Bi2STeCl2 (Cm) by r2SCAN+D3(BJ) => atomic volume 30.5 Å3/atom
Ru3Ir (P63/mmc) by r2SCAN+rVV10 => atomic volume 13.6 Å3/atom
Ca3Ga2Ru2Sr (Cm) by HSE06 hybrid DFT => atomic volume 29.9 Å3/atom
B3W2 (Imm2) by PET-MAD-S 1.6 (machine-learned potential) => atomic volume 9.7 Å3/atom
HfTi4C5 (I4/mmm) by DFT (PBEsol) => atomic volume 10.4 Å3/atom
Al2NbTi (P4/mmm) by r2SCAN meta-GGA => atomic volume 16.4 Å3/atom
GePt2Zn (P2_1/m) by r2SCAN meta-GGA => atomic volume 16.8 Å3/atom
NbAu4 (I4/mmm) by DFT (PBEsol) => atomic volume 17.0 Å3/atom
IrPdRh (P-3m1) by DFT (PBEsol) => atomic volume 14.0 Å3/atom
MoPd4V (P4/mmm) by DFT (PBEsol) => atomic volume 14.3 Å3/atom
Na2LiCa6N3Te3 (C2/m) by HSE06 hybrid DFT => atomic volume 21.6 Å3/atom
Al5CoCuPt (P4mm) by r2SCAN meta-GGA => atomic volume 13.8 Å3/atom
CoNb3RhV3 (R3) by r2SCAN meta-GGA => atomic volume 14.8 Å3/atom
Hf11N16Ti (Pm) by r2SCAN meta-GGA => atomic volume 11.9 Å3/atom
CaNi4Pd2Ta (P-4m2) by DFT (PBEsol) => atomic volume 13.7 Å3/atom
TaTi5In2 (I4/mmm) by SG4 => atomic volume 17.8 Å3/atom